Simulation summary

At the rVV10 level, C16H24Cl4CuN2 (space group C2) (remark: doubtful) shows a harmonic mean of the directional hole effective masses of 7.082 m_e.
At the r2SCAN level, Sr2OTe (space group P4/nmm) (at 8 GPa) shows a harmonic mean of the directional hole effective masses of 0.639 m_e and a median optical transition energy E_med of 6.362 eV.
At the r2SCAN level, MgSnP2O8 (space group C2/m) (remark: doubtful) shows a harmonic mean of the directional hole effective masses of 2.037 m_e.
According to r2SCAN, RbNa5As2 (space group Immm) (remark: doubtful: the gap is so narrow that the bands may be inverted) has a harmonic mean of the directional hole effective masses of 0.184 m_e.
At the PBEsol level, MgZn5Te6 (space group P3m1) shows a harmonic mean of the directional hole effective masses of 0.237 m_e, a VRH shear modulus G of 21.02 GPa, a Young's modulus E in the Hill approximation of 54.96 GPa, an elastic modulus C11 of 78.73 GPa and an elastic modulus C12 of 34.97 GPa.
According to rVV10, C2H18HgN2O12S2 (space group P-1) (at 1 GPa) (remark: doubtful: the cell isn't fully relaxed) has a harmonic mean of the directional hole effective masses of 3.548 m_e.
At the r2SCAN level, InGa3Al4As8 (space group C2) (at 4.5 GPa) shows a harmonic mean of the directional hole effective masses of 0.218 m_e.
According to PBEsol, NaLi3Nb4O12 (space group Im-3m) (remark: doubtful) has a harmonic mean of the directional hole effective masses of 1.607 m_e.
At the PBEsol level, Au2AlGaSSe3 (space group P1) shows a harmonic mean of the directional hole effective masses of 0.354 m_e, a VRH shear modulus G of 15.64 GPa, a Young's modulus E in the Hill approximation of 39.90 GPa, a ν (Hill average) of 0.276 and an aggregate compressional wave velocity VP of 2.694 km s⁻¹.
At the PBEsol level, Na2UF8 (space group I4/mmm) (+3.6% biaxial strain in the (001) plane) shows a harmonic mean of the directional hole effective masses of 4.745 m_e, a strain energy per atom of 3.666 meV atom⁻¹ and a mean in-plane stress (negative in compression) of 1.025 GPa.
At the r2SCAN+D3(BJ) level, C12H12N2Te2 (space group P-1) shows a harmonic mean of the directional hole effective masses of 1.282 m_e.
According to PBEsol, MgCN2 (space group R-3m) (-0.5% biaxial strain in the (11-20) plane) has a harmonic mean of the directional hole effective masses of 1.163 m_e, a strain energy per atom of 0.562 meV atom⁻¹ and a mean in-plane stress (negative in compression) of -1.477 GPa.
According to PBEsol, K3TaSeTe3 (space group R3m) (+1% uniaxial strain along [0001]) has a harmonic mean of the directional hole effective masses of 0.642 m_e, a strain energy per atom of 0.212 meV atom⁻¹ and a uniaxial tensile stress (negative in compression) of 0.193 GPa.
At the r2SCAN level, Cd2Zn4S5Te (space group P3) (-4.5% biaxial strain in the (0001) plane) shows a harmonic mean of the directional hole effective masses of 0.411 m_e, a strain energy per atom of 39.56 meV atom⁻¹ and a mean in-plane stress (negative in compression) of -6.272 GPa.
At the r2SCAN level, Cd5Mg2Se2Te5 (space group R3m) shows a harmonic mean of the directional hole effective masses of 0.325 m_e.
At the r2SCAN level, K2BaMnV2O8 (space group P-3m1) (-2% biaxial strain in the (11-20) plane) (remark: doubtful) shows a harmonic mean of the directional hole effective masses of 8.240 m_e.
At the HISS level, Sr2VO3 (space group C2/m) (remark: doubtful) shows a harmonic mean of the directional hole effective masses of 3.176 m_e.
At the rSCAN level, RbHg2InTe4 (space group I222) shows a harmonic mean of the directional hole effective masses of 1.126 m_e.
According to r2SCAN+rVV10, C5FeO5 (space group C2/c) (at 3 GPa) (remark: doubtful) has a harmonic mean of the directional hole effective masses of 5.185 m_e.
At the PBEsol level, Al2GeS (space group I-42d) (at 4 GPa) shows a harmonic mean of the directional hole effective masses of 0.522 m_e and a median optical transition energy E_med of 3.714 eV.
According to TASK, Pb4SSe3 (space group C2/m) (remark: doubtful) has a harmonic mean of the directional hole effective masses of 0.167 m_e.
According to GLLB-SC, Ca2GeS4 (space group P21/m) has a harmonic mean of the directional hole effective masses of 0.761 m_e.
At the r2SCAN-L level, H2CdF4 (space group C2/m) shows a harmonic mean of the directional hole effective masses of 2.912 m_e.
At the PBEsol level, AlGa3O6 (space group R3) shows a harmonic mean of the directional hole effective masses of 1.448 m_e.
According to HSE06, BaB2O3F2 (space group P31m) (remark: doubtful) has a harmonic mean of the directional hole effective masses of 1.781 m_e.
At the PBEsol level, Ba3In2O6 (space group I4/mmm) shows a harmonic mean of the directional hole effective masses of 0.937 m_e and a median optical transition energy E_med of 7.086 eV.
At the PBEsol level, TlPbI3 (space group Pnma) shows a harmonic mean of the directional hole effective masses of 0.698 m_e.
According to PBEsol, Y2ScAlN4 (space group Pmmm) has a harmonic mean of the directional hole effective masses of 0.304 m_e.
At the PBEsol level, Ca4Sn2S3O5 (space group Pm) (-0.5% biaxial strain in the (001) plane) (remark: doubtful) shows a harmonic mean of the directional hole effective masses of 0.777 m_e.
At the revTPSS level, InScZnO4 (space group R3m) (+1% biaxial strain in the (0001) plane) shows a harmonic mean of the directional hole effective masses of 2.296 m_e.
According to GFN1-xTB (tight binding), willemite-II Si3N4 (+0.5% biaxial strain in the (001) plane) (remark: doubtful) has a harmonic mean of the directional hole effective masses of 2.382 m_e.
According to r2SCAN+rVV10, Hf2SnS3Se3 (space group P3m1) has a harmonic mean of the directional hole effective masses of 0.286 m_e.